| formula | symmetry | case | functional | remark | result | measured |
|---|---|---|---|---|---|---|
| rhombohedral MgCdSSe | No. 160 | - | r²SCAN | - | hole effective mass mh* harmonically averaged over directions 0.481 m0 | - |
| tetragonal GdSbO4 | No. 88 | - | HSE12 | - | calculated band gap Eg 4.7 eV | - |
| hexagonal CrAs2 | No. 187 | - | vdW-DF | - | single-crystal elastic constant C44 40.65 GPa; ν_VRH 0.277; polycrystalline longitudinal sound velocity 4.649 km s⁻¹; polycrystalline shear wave velocity 2.582 km s⁻¹; θD from elastic constants 321.4 K | - |
| cubic Sr2CrTaO6 | No. 225 | spins ferromagnetic | PBEsol | - | formation energy per atom -2.9 eV/atom | - |
| tetragonal Ag2CuAu2 | No. 107 | - | PBEsol | doubtful | electronic DOS in a window of about ±0.2 eV centered on the Fermi energy 0.257 states/eV per atom | - |
| cubic Au7Al | No. 225 | - | r²SCAN | - | electronic DOS in a window of about ±0.2 eV centered on the Fermi energy 0.267 states/eV per atom | - |
| monoclinic RbRuS2 | No. 15 | at 1.5 GPa | r²SCAN | - | volume 25 Å^3/atom | - |
| tetragonal SrMoO4 | - | at 16 GPa | r²SCAN | doubtful: two programs disagree under PBEsol | hole effective mass mh* harmonically averaged over directions 2.256 m0 | - |
| triclinic C6H8N10O10 | No. 2 | at 1.5 GPa | mBJ | - | calculated band gap Eg 2.9 eV | - |
| monoclinic CsScSe2 | No. 15 | - | SOGGA | - | formation energy per atom -1.4 eV/atom | - |
| pyrite IrS2 | - | - | HSE12+SOC | - | calculated band gap Eg 0.0 eV | IrS2 (Pnma): optical gap 0.9 eV (298 K) |
| tetragonal Cr2Co3Cu | No. 123 | - | OFR2 | - | electronic DOS in a window of about ±0.2 eV centered on the Fermi energy 1.125 states/eV per atom; degree of spin polarisation around EF -26.43 %; largest local spin magnetic moment μ_spin 0.653 Bohr magnetons | - |